Al$_2$O$_3$, O PKA, corundum lattice, primary knock-on atom with 4 bonds to Al, 190-atom simulation cell at 0 K, initial velocity along [1 -0.64 -0.36 -0.5], 54° off the direction of a bond partner, impact parameter 0.7 Å for the O atom 2.6 Å ahead, one run at a recoil energy of 32.6 eV; HSE06 on r²SCAN geometries (remark: not checked against measurements); stored defect energy after relaxation: 11.23 eV